Computed values

- orthorhombic perovskite lanthanum yttrium oxide: DFT-PBE calculated min. direct gap 4.42 eV
- spinel CdY₂Se₄: hybrid DFT (HSE06) calculated min. direct gap 1.49 eV
- Zr₄NiS₈ (space group P3m1): DFT (r2SCAN) calculated min. direct gap 0.79 eV
- LaTlS₄ (space group P4/nbm): hybrid DFT (HSE06) calculated min. direct gap 2.54 eV
- LuTlF₄ (space group Pmc2₁): hybrid DFT (HSE06) calculated min. direct gap 4.58 eV
- NaMnCl₃ (sodium manganese trichloride) (space group R-3): r2SCAN+rVV10 calculated min. direct gap 3.43 eV
- Cd₂Na₃Cl₇ (space group R-3m): hybrid DFT (HSE06) calculated min. direct gap 4.35 eV
- ThAlSbO₆ (space group P312): hybrid DFT (HSE06) calculated min. direct gap 5.93 eV
- AgSr₄PSe₂ (space group Cmmm): hybrid DFT (HSE06) calculated min. direct gap 1.82 eV
- AuMgLaP₂ (space group P3m1): hybrid DFT (HSE06) calculated min. direct gap 1.52 eV
- Pb₂BaI₃Cl₃ (space group P-6): HSE06+D3 calculated min. direct gap 4.19 eV, crystal density 6.37 g/cc, signed distance to the hull of all other phases (positive above) 48 meV atom⁻¹
- Zn₃S₂O₁₁Te (space group P1): hybrid DFT (HSE06) calculated min. direct gap 5.82 eV